Computed values

1. Ru5Re3 (space group #25): PBE calculated VBM–CBM gap 0.00 eV
2. Ag2CuHgAs2S6 (space group P1): r2SCAN calculated VBM–CBM gap 0.00 eV
3. cubic perovskite CsGeI3: PBEsol calculated VBM–CBM gap 0.61 eV [lab value: CsGeI3 (R3m): band gap = 1.53 eV]
4. Mo3ReS8 (space group Imm2), -1.5% uniaxial strain along [100]: PBE+D3(BJ) calculated VBM–CBM gap 0.00 eV